Calculations on Ti2Ta7O9 [P4/mmm] with DFT-PBE yield a net moment of 0.0 μB/atom.
With DFT-HSE06, we obtain for tetragonal Rb₂PtI₄ [P4/mmm] a net moment of 0.0 μB/atom.
With DFT-r2SCAN, we obtain for orthorhombic YAlC [Cmcm] a shear modulus of 74 GPa and a Young's modulus of 181 GPa.
With DFT-r2SCAN, we obtain for orthorhombic KAu₂In [Cmcm] a volume of 25 Å³/atom.
Calculations on trigonal KAlW₂O₈ (potassium aluminum tungstate) [P3̄m1] with DFT-HSE06 yield a calculated least direct gap of 6.30 eV.
Calculations on triclinic CuNiF₆ [P1̄] with DFT-HSE06 yield a volume of 11 Å³/atom.
Calculations on tetragonal LuAgF₄ [I4/mcm] with DFT-HSE06 yield a calculated band gap of 4.2 eV.
Calculations on cubic Cs₂LiYF₆ [Fm3̄m] with DFT-HSE06 yield a calculated band gap of 9.5 eV.
With DFT-r2SCAN, we obtain for trigonal TlB₂F₇ [P3₁] a volume of 14 Å³/atom.
Calculations on hexagonal PrRu₃Si₂ [P6/mmm] with DFT-PBE yield a density of 8.28 g/cm³, an energy above competing phases of 101 meV/atom and a states at Fermi level of 1.01 per eV per atom.
With r2SCAN+rVV10, we obtain for tetragonal Cs₂RhCl₄F₂ [I4/mmm] a volume of 27 Å³/atom.
With r2SCAN+U, we obtain for VP2O7 [C2] (element: Li) a mean voltage of filling it with Li of 3.92 V and a capacity on filling it with Li of 116 mAh/g.